[DFT-r2SCAN] LaCuSi3 (Cmmm): orbital-resolved DOS at EF for La 5d (eV⁻¹ per La atom) = 0.25, orbital-resolved DOS at EF for La 4f (eV⁻¹ per La atom) = 0.093, orbital-resolved DOS at EF for Cu 3d (eV⁻¹ per Cu atom) = 0.071, orbital-resolved DOS at EF for Si 3p (eV⁻¹ per Si atom) = 0.17
[DFT-r2SCAN] Hf2Ni3PdAl2 (P3m1): stiffness matrix element C11 = 265 GPa, stiffness matrix element C12 = 127 GPa, stiffness matrix element C13 = 116 GPa, stiffness matrix element C33 = 260 GPa, stiffness matrix element C44 = 62.9 GPa, stiffness matrix element C14 = 7.4 GPa
[DFT-r2SCAN] LaZnZr2N4 (Cmcm): optical absorption per unit volume of a small spherical particle in water between 400 and 700 nm = 5.2 μm²/μm³, optical absorption per unit volume of a small spherical particle in water between 700 and 1350 nm = 12 μm²/μm³
[DFT-r2SCAN] ScCrRh2 (P4/mmm): maximum spin moment within an atomic sphere = 3.28 μB